[r2SCAN meta-GGA] Ga3BN2P2 in P3m1, No. 156: volume = 14 Å³ per atom
[vdW-DF-C09] Sc4Ir2Mg in R-3m, No. 166: calculated band gap E_g = 0.0 eV